Computed values

At the HSE06 level, ordered CsLaS0.5Se1.5 [P3m1, trigonal] shows a ΔEf of -2.03 eV atom⁻¹.

According to PBEsol, MoCoGaC [P63mc, hexagonal] has a calculated band gap of 0.00 eV.

At the PET-OMat-S (machine-learned potential) level, ordered Cs0.5K0.5ZnBi [P-3m1, trigonal] shows a ΔEf of -0.26 eV atom⁻¹.

According to DD-r2SCANH, Y2CN2O2 [P63/mmc] has a calculated smallest direct gap of 6.062 eV.

At the PBEsol level, Er2NO [R-3m, rhombohedral] (remark: not the ground state) shows a mean atomic volume of 13.5 A^3/atom.

According to r2SCAN, MgZrCo2 [Fm-3m, cubic] ((110) plane strained biaxially by +3%) (remark: doubtful) has a strain-induced change in total energy of 20.36 meV/atom.

According to PBEsol, BaVO3 [Pm-3m, cubic] (uniaxial strain ∥ [111]: -3%) has a mean atomic volume of 11.6 A^3/atom.

At the PET-OMAD-S (machine-learned potential) level, Nb4HgC2As [P-6m2, hexagonal] shows a compression modulus of 177 GPa.

At the WC level, Ni3Ag [Pmm2, orthorhombic] (remark: doubtful: it includes the strain energy of another functional's geometry) shows a ΔEf of 0.28 eV atom⁻¹.

According to HISS, Ni7AuAl4 [Pm, monoclinic] has a calculated band gap of 0.00 eV.

According to PBEsol, RaPbCl6 [R-3, rhombohedral] has an effective mass of electrons of 0.94 m_0.

According to rigid-ion Morse (force field), cubic calcium metasilicate perovskite (biaxially strained by -2.25% in the (001) plane, cell otherwise fixed) has a strain-induced change in total energy of 16.58 meV/atom and a ⟨σ∥⟩ (tension positive) of -12.99 GPa.

According to r2SCAN, Cu3Al2Sn [Amm2, orthorhombic] has a volumetric mass density of 6.772 g/cm3, a nearest-neighbor distance averaged over all atoms of 2.612 Å, a cell length a of 3.933 Å, a lattice parameter b of 3.912 Å, a lattice parameter c of 11.58 Å and a mean distance between the aluminum site and the 13 closest atoms of 2.808 Å.

According to HSE06, Na2SnI4 [Cmmm, orthorhombic] has a calculated band gap of 3.01 eV.

According to r2SCAN, Ge2Si5C [P3m1, trigonal] has a density of states within about 0.2 eV of the Fermi energy of 0.090 states/eV per atom.

At the PBEsol level, nickel carbodiimide [P63/mmc, hexagonal] (at the lattice parameters of PbCN2) shows a degree of spin polarisation around EF of -29.11 % and a maximum local spin moment of 1.429 Bohr magnetons.